## Ni substituting for W at the (114)[1-10] symmetric tilt grain boundary in C11b WSi2, one solute atom per 0.82 nm²
RPBE results
remark: not checked against measurements
Rice-Wang strengthening energy per solute atom (positive = strengthening, negative = embrittling), solute in its most stable site on either fracture surface: -0.61 eV

## Mo (bcc) grain boundary (Σ3, twist, (110) plane) with Ge solute, one segregated atom for every 0.84 nm² of boundary
DFT (PBEsol) results
remark: only its sign in r2SCAN was checked against measurements
Rice-Wang strengthening energy per solute atom (positive = strengthening, negative = embrittling), solute in its most stable site on either fracture surface: -1.39 eV

## Cu_Si at the (114)[1$\bar{1}$0] symmetric tilt grain boundary in C11b MoSi$_2$, one segregated atom for every 0.81 nm² of boundary
DFT (PBEsol) results
remark: not checked against measurements; the fracture surfaces are metastable
Rice-Wang strengthening energy per solute atom (positive = strengthening, negative = embrittling), solute in its most stable site on either fracture surface: 0.63 eV

## P-for-Sc substitution at the Al$_3$Sc(111)‖w-AlN(000$\bar{1}$) (N-terminated) coincidence interface, one solute per 1.16 nm² of interface, lattice-matched at 4:13 surface cells with a 13.9° twist, mismatch strain of 3.2% and 3.2% taken up by AlN
RPBE results
remark: the same calculation in r2SCAN missed its lab check; an idealized interface, with no sites tried inside the AlN; the conductor would break within itself first; the fracture surfaces are metastable
free-surface minus interface segregation energy per solute atom (Rice-Wang, negative = embrittling), with the solute on the Al$_3$Sc fracture surface: -0.90 eV

## interfacial Ga in the Mo(110)/N-TiN(111) coincidence interface (N-terminated TiN), one solute per 0.98 nm² of interface, lattice-matched at 14:13 surface cells with a 0.8° twist, mismatch strain of 0.2% and -2.7% taken up by TiN
DFT (PBEsol) results
remark: the same calculation in r2SCAN missed its lab check; an idealized interface, with no sites tried inside the TiN; the fracture surfaces are metastable
solute-induced change in the work of separation per solute atom in the Rice-Wang model, solute on the Mo side after fracture (negative = embrittling): -1.29 eV

## Σ5 (210)[001] symmetric tilt coincidence-site-lattice boundary in CsCl-type NiAl with W occupying the Ni site, one segregated atom for every 0.73 nm² of boundary
RPBE results
remark: not checked against measurements
Rice-Wang strengthening energy per solute atom (positive = strengthening, negative = embrittling), solute in its most stable site on either fracture surface: -0.10 eV

## Si at the [001] Σ13 (510) symmetric tilt grain boundary in fcc Cu, one segregated atom for every 0.98 nm² of boundary
DFT (r2SCAN) results
remark: only its sign was checked against measurements
Rice-Wang strengthening energy per solute atom (positive = strengthening, negative = embrittling), solute in its most stable site on either fracture surface: -0.11 eV
change in work of separation per unit area (solute at its most stable site on either fracture surface): -0.02 J m-2

## Cr at the (11$\bar{2}$3)[1$\bar{1}$00] symmetric tilt grain boundary of hcp Ru, one segregated atom for every 0.83 nm² of boundary
DFT (r2SCAN) results
remark: only its sign was checked against measurements; the host has moments that may be an artifact
Rice-Wang strengthening energy per solute atom (positive = strengthening, negative = embrittling), solute in its most stable site on either fracture surface: -0.32 eV
change in work of separation per unit area (solute at its most stable site on either fracture surface): -0.06 J m-2